r2SCAN+rVV10 predicts that Ti2CCl2 [P-3m1] has an E$_{form}$ of -1.66 eV per atom. vdW-DF3-opt2 gives triclinic Ge$_2$SbTe$_2$ [P1] an E$_{form}$ of -0.05 eV per atom. r2SCAN+U gives triclinic MgMn$_2$NaO$_4$ [P$\bar{1}$] an E$_{form}$ of -2.25 eV per atom. r2SCAN predicts that orthorhombic BaS$_4$Sr$_2$ [Immm] has an E$_{form}$ of -2.05 eV per atom. r2SCAN predicts that monoclinic Al$_2$C$_2$Mn [P2/c] has an E$_{form}$ of 0.02 eV per atom. r2SCAN gives rhombohedral EuKO$_2$ [R$\bar{3}$m] an E$_{form}$ of -2.56 eV per atom. r2SCAN gives K3Cu3As2 [R-3m] an E$_{form}$ of -0.39 eV per atom. r2SCAN+rVV10 gives tetragonal Ag$_2$K$_3$Te$_6$ [I4/mmm] an E$_{form}$ of -0.60 eV per atom.